We ran rev-vdW-DF2//r2SCAN+rVV10 on the removal of one surface atom as SiF2(g) on initially bare Si(100), with buckled dimers (p(2×2)), after adsorbing 1.7 HF per nm² (1.18 nm² cell) (remark: not checked against measurements; an upper bound) and found that its removal energy at the easiest site found, with any ligands taken from the surface is 4.97 eV.